Simulation summary

PBEsol on HSE06 geometries run on wurtzite GaN, Be interstitial defect paired with P substituting for N, charge +1, spin 1/2, about Cs symmetry, nucleus: Ga with 4 N at 1.93 to 1.94 Å, 4.57 Å from the atom with the most spin (remark: this charge is never the stable one; the isotropic part lacks core polarization) finished: isotropic hyperfine parameter a(⁶⁹Ga) = 75.6 MHz, anisotropic part (A∥ − a_iso)/2 of the ⁶⁹Ga hyperfine interaction = 2.11 MHz
HSE run on beta-Ga₂O₃ [C2/m], Li substituting for Ga paired with Hf substituting for Ga, charge 0, spin 1/2, on the Ga site with 6 O at a mean 2.00 Å and the Ga site with 6 O at a mean 2.00 Å, about C1 symmetry, nucleus: Ga with 4 O at 1.81 to 1.90 Å, 1.9 Å from the atom with the most spin (remark: the isotropic part lacks core polarization) finished: isotropic hyperfine parameter a(⁶⁹Ga) = -85.6 MHz, anisotropic part (A∥ − a_iso)/2 of the ⁶⁹Ga hyperfine interaction = 2.34 MHz